Calculated properties

compound; symmetry; functional; average Bader volume of Mg [Å3]; average Bader volume of Ir [Å3]; average Bader volume of In [Å3]
orthorhombic In9Ir4Mg11; Cmmm, No. 65; DFT-r2SCAN; 6.6; 30.9; 31.2